PET-OMat-S (machine-learned potential) gives a neutral V interstitial in Rb2VCl5Br (space group I4mm) (36-atom cell, from the pure elements) a defect formation enthalpy ΔHf of -1.39 eV.
HSE06 predicts that Sr2MgH6 (space group P-3m1, #164) has an E_f of -0.48 eV per atom.
PBEsol predicts that the neutral point defect S_Th in Cs2BaThS4 (space group P2/m, #10) (32-atom cell, μi = μi(pure element)) has a defect formation enthalpy ΔHf of 8.32 eV.
SOGGA predicts that the (010) surface of Ca3Al2Ge4 (space group C2/m) (8.2 Å film) (remark: doubtful) has a work function of 3.50 eV.
PET-MAD-S 1.6 (machine-learned potential) predicts that SrCaIr2In8 (space group Pmm2) has a polycrystalline transverse sound velocity of 2.121 km s⁻¹ and an elastic Debye temperature θD of 244.6 K.
sX-LDA gives a (110)-oriented Fr2NaAlCl6 surface (space group Fm-3m, #225) (film 10.9 angstroms in thickness) a calculated Eg (direct) of 4.464 eV.
HSE06 gives a (001)-cut slab of ScPdIn2 (about 11 Å thick, orientation given in the ordered crystal's axes, with magnesium in place of the outermost indium) a calculated bandgap energy of 0.00 eV.
HSE06 predicts that CoPtNi2SiGe (space group Imm2, #44) has a calculated bandgap energy of 0.00 eV.